Calculated properties

Nb14PtSn (Cmmm, orthorhombic) was studied in r2SCAN meta-GGA, where its DOS within ~0.4 eV of EF equals 0.956 states/eV per atom.

Within PET-OMat-S (machine-learned potential), Li substituting for Zn (site 2 of 3) in Sr2Zn4InAl3 (C222) (1 in 12) is found to have a substitutional energy of 0.34 eV.

Sc6WSb2 (P-62m, hexagonal) was studied in r2SCAN+SOC (remark: doubtful: it includes the strain energy of another functional's geometry), where its E_form equals -0.59 eV atom⁻¹.

The V(In)^{0} defect (site 2 of 3) in In3Al2N3As2 (Cm, monoclinic) (30-atom supercell) was studied in r2SCAN meta-GGA, where its average displacement of first-nearest-neighbor atoms away from the defect site equals 0.229 Å and its max. displacement of host atoms equals 0.750 Å.

The V(S)^{0} defect (site 2 of 4) in HfSnS4 (P-3m1, trigonal) (36-atom supercell) was studied in r2SCAN+D3(BJ), where its computed widest band gap in the vicinity of the Fermi level equals 1.349 eV and its computed gap between the highest occupied and lowest unoccupied levels equals 0.000 eV.

ordered Zr3In0.5Al0.5 (Pm-3, cubic) was studied in vdW-DF3-opt1, where its DOS within ~0.4 eV of EF equals 1.114 states/eV per atom.

W2S3Te (Cm) was studied in rVV10, where its E_form equals -0.64 eV atom⁻¹.

Within HSE06 hybrid DFT, the Ni(Cd) defect in rock-salt CdO (1/16 substitution) is found to have a total spin moment ms of the cell of 2 Bohr magnetons and a largest local spin magnetic moment μ_spin of 1.758 Bohr magnetons.

Within HSE06 hybrid DFT, the Gd(Ag) defect in stannite-type Ag2ZnSnS4 (1/8 substitution) (remark: doubtful) is found to have a total spin moment ms of the cell of 6.75 Bohr magnetons and a largest local spin magnetic moment μ_spin of 6.877 Bohr magnetons.

Cs2In2As2O (C2/m, monoclinic) was studied in GGA-PBEsol, where its volume per atom equals 29.1 Å3/atom.

CaLaPt4Sn2 (P-6m2, hexagonal) was studied in r2SCAN meta-GGA, where its a equals 4.571 Å and its lattice parameter c equals 9.393 Å.

Within HSE06 hybrid DFT, the Au(Zn) defect in ecandrewsite (ZnTiO3) (1/8 substitution) (remark: doubtful) is found to have a computed widest band gap in the vicinity of the Fermi level of 1.893 eV. Measurements on undoped ZnTiO3 (R-3) find a band gap of 3.06 eV.